Calculated properties

[HSE06 hybrid DFT] monoclinic hafnium oxide (P2₁/c), point defect Pd_Hf, charge -1, spin 1/2, about C1 symmetry, nucleus: O with 3 Hf at 2.14 to 2.25 Å and 1 Pd at 2.16 Å, 2.16 Å from the atom with the most spin: isotropic ¹⁷O hyperfine coupling a = -10.6 MHz, axial ¹⁷O hyperfine coupling b (A∥ = a + 2b) = -3.34 MHz, quadrupole coupling eQVzz/h of ¹⁷O = -3.16 MHz, field-gradient asymmetry η = 0.22, net spin on the atom (in its Voronoi cell) = 0.015 electrons, net s spin on the atom (in its PAW sphere) = 0.001 electrons